First-principles data

1. LiNbO2 (P63/mmc): HSE static relative permittivity 15.0
2. Zr6C5 (C2/m), (131) surface: r²SCAN workfunction 3.43 eV
3. FeNi15Zn4 (P4/mmm, tetragonal): r²SCAN net spin moment 0.54 μ_B/atom
4. SrInAlTe4 (P4/nbm, tetragonal): r²SCAN ε_elec from r2SCAN 7.26
5. hollandite KRu4O8: r²SCAN enthalpy of formation -1.26 eV per atom
6. Pr3Pd4Ge4 (Immm, orthorhombic): r²SCAN incompressibility 105 GPa
7. Sr4Cu3Si (P-6m2, hexagonal): r2SCAN, from the optical spectrum Drude plasma energy ħω_p 3.13 eV
8. RbCu2TaTe4 (Ama2, orthorhombic): r2SCAN+rVV10 static relative permittivity 9.6